First-principles data

Ba3SnS5 [P4/ncc] | r2SCAN meta-GGA | formation energy: -1.83 eV atom⁻¹
Mn3SnSb [C2/m] | r2SCAN meta-GGA | formation energy: -0.04 eV atom⁻¹
BiAs3O9 [Cc] | r2SCAN meta-GGA | formation energy: -1.27 eV atom⁻¹
BaZr4N6 [P2/m] | r2SCAN meta-GGA | formation energy: -1.71 eV atom⁻¹
Ti2TaNbC4 [P6_3mc] | r2SCAN meta-GGA | formation energy: -0.78 eV atom⁻¹
Li2MgSiTe4 [Pc] | r2SCAN meta-GGA | formation energy: -0.76 eV atom⁻¹
TiNi5Te2 [I4/mmm] | r2SCAN meta-GGA | formation energy: -0.34 eV atom⁻¹
TiCo5 [P4/mmm] | r2SCAN meta-GGA | formation energy: -0.10 eV atom⁻¹
AcTh3Ru4 [P2_1/m] | r2SCAN meta-GGA | formation energy: -0.40 eV atom⁻¹
HfPt5Zn [P4/mmm] | r2SCAN meta-GGA | formation energy: -0.77 eV atom⁻¹
PZT 50/50 (Pb2ZrTiO6) [P4mm] | HSE06 hybrid DFT | formation energy: -2.45 eV atom⁻¹
Lu5Bi3S12 [P2_1/m] | r2SCAN+rVV10 | formation energy: -1.54 eV atom⁻¹
BiCuO2 [P2_1/m] | optB86b-vdW | formation energy: -0.99 eV atom⁻¹
double perovskite Ba2YReO6 | r2SCAN meta-GGA | formation energy: -2.92 eV atom⁻¹
tantalum pentoxide (Ta2O5) [Pmmn] | r2SCAN meta-GGA | formation energy: -3.08 eV atom⁻¹; vs observed: Ta2O5 (phase not stated): formation enthalpy -2060 kJ/mol
Lu2Sc2GaAl3O12 [P-1] | HSE06 hybrid DFT | formation energy: -3.25 eV atom⁻¹